{"compound": "cleavage of AlH(CH₃)Cl* into AlH(CH₃)* and Cl* on the Al/Cu-terminated (101) surface of θ-phase CuAl₂", "method": "harmonic transition-state theory on optB88-vdW//rev-vdW-DF2", "remark": "the same calculation in rev-vdW-DF2 missed its lab check on barriers", "log10(k_f/s⁻¹) at 200 °C": 11.6, "log10(k_f/s⁻¹) at 300 °C": 11.8, "log10(k_f/s⁻¹) at 400 °C": 12.0, "log₁₀(k_−1/s⁻¹), reverse step, per site with θ = 1 for each reacting adsorbate, T = 300 °C": 11.7, "log10 γ at 300 °C, γ = reaction probability per gas-surface collision": 0.0}
{"compound": "C at the Σ19 (116)[1-10] symmetric tilt grain boundary in bcc W", "system": "1.62 solute atoms per nm²", "method": "PBEsol", "remark": "the same calculation in r2SCAN missed its lab check", "most negative segregation energy among the sites, from the most stable site in bulk W (negative = attractive) [eV]": -2.83}
{"compound": "(V_N + 2H) defect near the interface of Al₂O₃ with the GaN(0001) substrate", "system": "4.1 Å deep in GaN, interface 1, Ga-face (0001) GaN/Al₂O₃", "method": "r2SCAN", "remark": "one site in one model; a metastable level in HSE06; the same calculation in HSE06 missed its lab check", "defect transition level (+3/+2) above E_V of GaN [eV]": 1.18}
{"compound": "Sr/W co-substituted Pca2₁ HfO₂ (Sr on 6.25% of cation sites, W on 6.25% of cation sites)", "system": "no applied stress, one quasirandom Hf₂₈Sr₂W₂O₆₄ supercell, single-domain homogeneous reversal by way of the T phase (P4_2/nmc)", "method": "r2SCAN+rVV10", "mean anion travel with respect to the cation sublattice [angstrom]": 0.555, "effective anion charge averaged over the switching path [e]": -1.96}
{"compound": "an O vacancy with added 2 H near the interface of amorphous ZrO2 on amorphous Al2O3", "system": "0.1 Å into the amorphous Al2O3 from interface 1", "method": "r2SCAN", "remark": "one site in one model; a metastable level in HSE06; the passivant doesn't stay bonded at the defect; the defect moves or rebonds away from this site; its depth differs with its charge; the same calculation in HSE06 missed its lab check", "(+4/+3) charge transition level above the a-ZrO₂ VBM [eV]": 3.20}
{"compound": "the aqueous oxidation of the Ge-H bond of GeH(GeH3)(OH)-H (a cluster model of germanium) by H2O2", "system": "3 further explicit waters, etchant at 1 mol/L, multistep oxidation", "method": "ωB97M-V/C-PCM//B3LYP-D4", "remark": "this method missed its lab check; the change with temperature is unreliable; ωB97M-V's barriers for Ge and SiGe are far above those from measured etch rates", "log₁₀(k_TST/s⁻¹) per bond (80 °C, [etchant] = 1 M)": -12.3}
{"compound": "Si–N bond cleavage in SiF₃-N(CH₃)₂ (a cluster model of SiCN) by HF together with H₃O⁺ in aqueous solution", "system": "extra explicit H2O: 3, etchant: 1 mol/L, preassociated, mechanism: associative", "method": "r2SCAN-D4/SMD//B3LYP-D4", "remark": "this method missed its lab check; the change with temperature is unreliable; ωB97M-V's Si-N barriers are far below those from measured etch rates", "log10 of the reaction rate per bond in 1/s from the Eyring equation at 80 °C with the preassociated etchant complex at 1 M": 2.5}
{"compound": "[Cu(C₅H₇O₂)(H₂O)₄]⁺(aq) + C₅H₇O₂⁻(aq) ⇌ [Cu(C₅H₇O₂)₂(H₂O)₂](aq) + 2 H₂O", "system": "ligand, in any protonation state: acetylacetonate", "method": "ωB97M-V/C-PCM//B3LYP-D4 with no outer waters", "remark": "the same calculation in ωB97M-V/SMD missed its lab check", "log stability constant (log₁₀ K) at 25 °C": 16.7}
{"compound": "In-Zn-O in the amorphous phase (In:Zn at. ratio 1:3)", "system": "H atom (neighbours In at 1.76 Å (which has 4 O); nearest O at 2.56 and 2.76 Å) at interstitial H (charge -1; as H on metal; nearest metals In at 1.8 Å, Zn at 2.5 Å, Zn at 2.6 Å, Zn at 2.7 Å and Zn at 3.2 Å)", "method": "HSE06 on r2SCAN geometries", "remark": "such values missed their lab check, which had only other elements; a learned potential made the glass; usually not the lowest form at this charge", "C_Q (e²qQ/h) of ²H [MHz]": 0.055, "EFG asymmetry parameter η": 0.13}
{"compound": "(Mg, Zr) co-doped layered hexagonal AlN with 16.7% Mg and 16.7% Zr on the cation sites, layers held flat", "system": "-2% biaxial strain relative to the wurtzite phase's (0001) plane, one Al₃₂Mg₈Zr₈N₄₈ SQS cell", "method": "HSE06 on r2SCAN+rVV10 geometries", "remark": "not checked against measurements", "film energy relative to the wurtzite-type film [meV per formula unit]": 387.2}
{"compound": "amorphous MgSiO3", "system": "reaction Mg-O + NH3 → Mg-NH2 + H-O of one molecule with one Mg-O bond, at one 1.88 Å bond picked for a low product, with the attacked Mg bonded to 4 O, and the leaving O to 1 Si and 2 Mg at angles of 118° and 119° to the bond", "method": "r2SCAN+rVV10", "remark": "a learned potential made the glass; other bonds change too; the attacked bond doesn't fully break", "ΔZPE‡ relative to the separated gas molecule and glass host [eV]": -0.04, "ZPE correction to ΔE_rxn (relative to the separated gas molecule and glass) [eV]": 0.07}
{"compound": "SiO₂/4H-SiC structure with polar interfaces", "system": "C atom (bonded to 1 F at 1.42 Å and 3 Si at 1.87 to 1.89 Å; bonded to the added F; 0.9 Å into the 4H-SiC from the interface at the C face (000-1) of 4H-SiC) at a C dangling bond (backed by three Si) with added F (charge 0; 0.2 Å into the 4H-SiC from the interface at the C face (000-1) of 4H-SiC) in a stack", "method": "PBEsol ΔSCF on HSE06 geometries", "remark": "atoms' shifts narrowly missed their lab check; one small model of the interface", "C 1s BE shift (reference: mean peak position inside defect-free 4H-SiC) [eV]": 1.99, "initial-state contribution to the C 1s core-level shift relative to the mean line position inside defect-free 4H-SiC [eV]": 1.61, "final-state shift ΔE_final(C 1s) vs. the mean line inside defect-free 4H-SiC [eV]": 0.38}
{"compound": "Ga-Zn-O in the amorphous phase (Ga:Zn at. ratio 1:5)", "system": "Ga atom (bonded to 4 O at 1.84 to 1.86 Å), melt-quench model no. 3, without defects", "method": "r2SCAN with semicore states", "remark": "such values missed their lab check; a learned potential made the glass", "⁷¹Ga C_Q [MHz]": 14.7}
{"compound": "GaSb", "system": "Re dopant on a Ga site (Re_Ga)", "method": "r2SCAN+rVV10", "remark": "the spin is unsure", "number of unpaired electrons per defect of charge 0": 0.0, "number of unpaired electrons per defect of charge -1": 1, "μ_Re in the PAW sphere at defect charge state q = -1 [μ_B]": 0.49}
{"compound": "low-density a-InGaZnO₄ (ρ = 5.53 g/cm³)", "system": "metal atom (of those within 4 Å) whose 1s level changes most at an O vacancy (charge +2)", "method": "LAK ΔSCF on r2SCAN geometries", "remark": "not checked against measurements; a learned potential made the glass; without the cell's charged background, about 0.2 eV higher per unit of positive charge; some sites include a lasting rearrangement of the glass", "mean Zn 2p core-level binding-energy shift over the 3 sites bonded to 4 O (relative to the Zn mean in the defect-free film) [eV]": 0.31}
{"compound": "alpha-Al₂O₃", "system": "Sc dopant on an Al site (Sc_Al), charge-state-specific ground-state geometry", "method": "HSEsol", "remark": "not checked against measurements", "relaxation volume in charge state 0 [Å^3]": 7.5, "slope of the defect formation energy versus biaxial strain in the (001) plane (tensile positive) for charge state 0 [meV/%]": -219, "formation energy change per unit tensile strain under [100] uniaxial stress, defect charge 0 [meV/%]": -77}